Simulation summary

InAlZnO4 in R3m
functional: SCAN
computed smallest direct gap: 2.309 eV

NaBiHf2O6 in Fm-3m
functional: LAK
computed smallest direct gap: 1.562 eV

K2PtC2 in P-3m1, +1.8% shear strain between [11-20] and [1-100]
functional: HSE06@PBE
computed smallest direct gap: 1.674 eV

Rb4Si2GeCS2 in Cm, +1.6% uniaxial strain along [100]
functional: HSE06@PBE
computed smallest direct gap: 1.706 eV